Simulation summary

Calculations on Nb6CrGa (Pm-3, no. 200) with r²SCAN yield a number of 4p electrons per gallium atom in filled states of 2.4 and a normalized first moment of the occupied Ga 4p projected density of states about E_F of -2.65 eV.
With r²SCAN, we obtain for LaRhIrSnP (P4/nmm) a real part ε_1 of the complex permittivity for 633 nm light of 1.0 and an absorptive part ε_2 of the complex permittivity for 633 nm light of 15.
With r²SCAN, we obtain for NaPd3Ge2 (Imma, no. 74) a magnitude of the Ge quadrupole coupling constant of 31.1 MHz and a Ge NQR frequency ν_NQR (highest line) of 4.75 MHz.
With r2SCAN+rVV10 shifted to the HSE06 gap, we obtain for C8H20I4N2Pb (P21/c) a calculated absorption onset energy minus bandgap of 0.00 eV, a direct optical absorption onset E_onset at 10 μm⁻¹ of 3.33 eV, an absorption coefficient at 589 nm from direct transitions of 0.00 per μm and a photovoltaic efficiency limit of a 0.5 μm film from direct optical transitions of 8.5 %.
With r²SCAN, we obtain for the 193Ir Mössbauer spectrum of IrCuGaAl (Cmme) an isomer shift (IS) at the Ir site relative to Ir metal of -0.73 mm/s.
With r2SCAN+rVV10, we obtain for BiAuSe (P3m1, no. 156) a L* (CIELAB colour) of 90, an a* of -1, a yellowness (b*) of 1 and a chroma C* of 2.
Calculations on BaPdCr2O8 (P-3, no. 147) with r²SCAN yield an effective density of states in the valence band at room temperature of 1.8e+20 cm⁻³, a spacing between the uppermost valence band and the next one of like spin of 0.09 eV and an E_VBM − E_VBM(opposite spin) of 0.85 eV.
With r²SCAN, we obtain for Tl2SnO3 (Pnma, no. 62) an EFG V_zz (Sn) of 8.83 ×10²¹ V/m² and a Sn quadrupolar asymmetry parameter η_Q of 0.36.